Calculated properties

a mean-field microkinetic model on RPBE//rev-vdW-DF2 (worse than guessing on published processes) gives thermal ALD of TiN on N/Ti-terminated TiN(100) from Ti(N(CH3)2)3Cp, then H2, then NH3 (doses: 10 Pa for 2 s then 100 Pa for 10 s then 100 Pa for 10 s, with 5 s purges) (remark: this model missed its lab check; the model lacks some of a nitride's states, so a lack of growth may be false; growth from the precursor alone may be false; the model has no sink for the precursor's carbon, so any that stays limits growth; no growth of TiN; that may be false, as this functional puts deposition too far uphill) a net N growth per cycle (400 °C) of 0.00 atoms/nm² and a net Ti growth per cycle (400 °C) of 0.00 atoms/nm².